Crystal & Space group & Case & Theory & Remark & Result \\
\hline
Fe2Pt5Ni3 & P4/mmm & (110) surface, 7.6 Å film & GGA-PBEsol & - & surface energy σ 2.46 J/m2 \\
triclinic NaHg$_5$S$_6$ & P1 & close pair & r2SCAN+rVV10 & - & minimum distance between the two sodium atoms 3.676 angstrom \\
tetragonal dirubidium tetrachlorochromate (Rb$_2$CrCl$_4$) & I4/mmm & (100) facet, 12.4 Å film & HSE12s & - & ionization energy 3.79 eV \\
trigonal RbAg$_3$Se$_2$ & P$\bar{3}$m1 & - & HSE & - & calculated widest band gap in the vicinity of the Fermi level 2.709 eV; calculated occupied-unoccupied gap 2.709 eV \\
GaAsO4 & C2221 & (110) surface, 5.0 Å film & LAK & - & CBM depth below vacuum 4.41 eV \\
orthorhombic Ru$_2$PtAl$_3$ & Cmmm & - & PET-OMat-S (machine-learned potential) & without LO-TO splitting & highest optical phonon frequency at Γ 340 cm⁻¹ \\
orthorhombic iridium monosilicide & - & (010) facet, 9.7 Å film & rVV10 & - & density of states within about 0.2 eV of the Fermi energy 0.548 states/eV per atom \\
monoclinic InSb$_3$S$_6$ & P2$_1$/m & - & HISS+SOC & - & electron effective mass m* 0.38 m₀ \\
Pb7S3Se3Te & P1 & neutral Te-on-Se antisite (site 3 of 3), 28-atom cell, from the pure elements & r2SCAN+rVV10 & doubtful: it includes the strain energy of another functional's geometry & formation energy 0.51 eV \\
triclinic ordered AgBS$_{0.5}$Se$_{1.5}$ & P1 & - & HSE & - & E$_{onset}$ (α = 10 μm⁻¹) 3.419 eV; reflectivity R(λ = 589 nm) 24.01 %; RI at 589 nm 2.922; extinction coefficient k at 589 nm 0.000; RI at 193 nm 2.291; extinction coefficient k at 193 nm 2.030 \\
triclinic In$_2$SiS$_3$ & P$\bar{1}$ & atomically thin sheet, 3 layers & DFT-LDA & - & directionally averaged hole effective mass (harmonic mean) 2.296 m₀ \\
trigonal Zr$_2$Pd$_4$ZnAl & P$\bar{3}$m1 & (10$\bar{1}$0) facet, 3.7 Å film & HSE & - & calculated E$_{gap}$ 0.00 eV \\
cubic CrAg$_3$Se$_4$ & P$\bar{4}$3m & - & r2SCAN+rVV10 & - & density of states within about 0.4 eV of the Fermi energy 0.539 states/eV per atom; degree of spin polarisation around E$_F$ 34.54 %; highest spin magnetic moment among all atomic sites 2.125 Bohr magnetons \\
TiSn2S2Se4 & P-3m1 & I substituting for Se (next to 3 Ti), 1 in 16 & HSE06+D3(BJ) & doubtful: it includes the strain energy of another functional's geometry & substitutional energy 0.03 eV \\
Pb2SnSSe2 & I4/mmm & - & GGA-PBEsol & - & atomic volume 26.9 A^3/atom \\
HfNH & F-43m & (110) surface, 7.0 Å film & TASK & - & CBM depth below vacuum 1.38 eV \\